{"formula": "trigonal LiMg2", "sg": "P-3m1, #164", "xc": "DFT (r2SCAN)", "theoretical E_gap [eV]": 0.00}
{"formula": "monoclinic ordered Ga0.5In0.5As0.5Sb0.5", "sg": "C2/m, #12", "case": "pressurized to 4 GPa", "xc": "DFT-PBE", "theoretical E_gap [eV]": 0.00}